Simulation summary

compound, case, functional, shortest Co–Si bond length between adsorbate and surface [angstrom], shortest Co_ads–Co_surf distance [angstrom], shortest Cl–Si bond length between adsorbate and surface [angstrom], r(Co–Cl) within the adsorbate [angstrom]
CoCl adsorbed on Si-terminated CoSi2(111) precovered with 10.8 H per nm², 1.12 nm² cell, rev-vdW-DF2, 2.27, 2.55, 2.24, 2.39